Computed values

Compound	Symmetry	Theory	Mean density of states in a window of roughly ±0.4 eV centred on EF [states/eV per atom]	Spin polarization near the Fermi level [%]	Largest atomic spin magnetic moment [μ_B]	lab value
AlCu2Mn Heusler alloy	Fm-3m	LDA (VWN)	0.407	-13.81	3.246	ordered moment = 4 μB (Heusler, for Mn)